LaN₂Nb (P6₃/mmc), neutral V_{N}, N-rich chemical potentials
functional: r²SCAN
energy of formation: 3.53 eV

B₂Fe₅Si (001) (I4/mcm)
functional: r²SCAN
surface energy γ: 2.30 J/m^2

Li₂PdSn (Fm3̄m)
functional: r²SCAN+rVV10
formation energy from the elements: -0.44 eV per atom

Gd₇MnO₁₆Sc₈ (R3̄m)
functional: r²SCAN
density: 5.39 g cm⁻³
E_hull (compound itself excluded from the hull): 236 meV atom⁻¹
cohesive energy (E_coh): 6.37 eV per atom
electronic DOS g(EF): 0.15 per eV per atom

Sr4HfO6 (R-3c)
functional: r²SCAN with spin-orbit coupling
r²SCAN spin-splitting energy ΔE at the VBM: 0.000 meV
linear-in-k spin-splitting parameter of the valence band edge from r²SCAN: 0.00 eV Å
Rashba character of the spin texture around the valence band maximum in r²SCAN: 0.00 %
r²SCAN spin-splitting energy ΔE at the CBM: 0.000 meV
linear spin-splitting coefficient at the conduction band minimum (r2SCAN): 0.00 eV Å

Ag₆Pd₇ (R3̄m)
functional: r²SCAN
formation energy from the elements: 0.02 eV per atom

LiMgAg3 (P21/m), (20-1) surface
functional: r²SCAN
WF: 3.98 eV

Al₂GeZr (111) (P4/mmm)
functional: r²SCAN
surface energy γ: 0.73 J/m^2

ordered Hf₀.₅Ti₀.₅Pd₃ (P6₃/mmc), Bᵢ
functional: r²SCAN
E_bind (single B interstitial): -1.34 eV
effective volume of one added boron atom: 11.3 Å^3
net spin moment change of the simulation cell after inserting one boron atom: 0.00 μ_B

B₆NbSc₂ (112̄1) (P6/mmm)
functional: RPA, on RPBE's structures
E_ads^RPA(CO): -1.59 eV

Bi₄GeS₇ (0001) (P3̄m1)
functional: band alignment in G0W0 (on r²SCAN's bands)
quasiparticle ionisation energy (IE) from G_0W_0: 6.58 eV
depth of the G0W0 quasiparticle conduction band edge below the vacuum level: 5.46 eV
one-shot GW hole barrier ΔEv from CdTe for the most stable surface: 0.29 eV
G0W0 barrier min(Φe, Φh) for injection from CdTe: -0.97 eV
G₀W₀ CBO vs. CdTe at the lowest-energy facet: -0.97 eV

SnYZn (P6₃/mmc)
functional: r²SCAN
V/N: 23.1 A^3/atom

β-BiFeO₃ (120)
functional: r²SCAN+U
surface energy γ: 0.75 J/m^2

BiCsO₂ (C2/c)
functional: r²SCAN
E_form of the lowest-energy stoichiometric antisite pair: 1.91 eV

Fe₃Ga₃Mn₂ (Pmmm)
functional: r²SCAN
elongation of the equilibrium morphology: 1.08
flatness of the crystal's equilibrium form: 1.18
average surface energy of the equilibrium crystal shape: 1.52 J/m^2
5 nm particle formation energy: 0.026 eV per atom
sphericity of the equilibrium crystal shape: 0.92

Co₆FeGe (202̄1) (P6̄m2)
functional: r²SCAN
surface energy γ: 1.91 J/m^2

Fe₇O₁₅Ti₃ (R3̄)
functional: r²SCAN
V/N: 10.2 A^3/atom

Sr2Bi2S5 (Pnma)
functional: r²SCAN+rVV10
formation energy from the elements: -1.35 eV per atom

mullite-type Mn₂O₅Y, neutral V_{Y}
functional: r²SCAN
vacancy-induced Δμ_tot: 1 μ_B

Ba5SnIr4O18 (P1)
functional: r²SCAN
bulk elastic modulus: 53 GPa

Zn2SiS4 (I-4)
functional: r²SCAN
modulus of elasticity in shear: 33 GPa
tensile modulus: 82 GPa

La2PbHO (P4/nmm)
functional: r²SCAN+rVV10
density: 7.45 g cm⁻³
E_hull (compound itself excluded from the hull): 26 meV atom⁻¹
cohesive energy (E_coh): 5.16 eV per atom
electronic DOS g(EF): 0.25 per eV per atom

Cs₃LaO₈V₂ (P3̄m1)
functional: r²SCAN
modulus of elasticity in shear: 18 GPa
tensile modulus: 47 GPa

scrutinyite (O₂Pb), Liᵢ
functional: r²SCAN
E_bind (single Li interstitial): 3.74 eV
insertion voltage for a single Li atom: 3.74 V
effective volume of one added lithium atom: 10.6 Å^3
net spin moment change of the simulation cell after inserting one lithium atom: 0.00 μ_B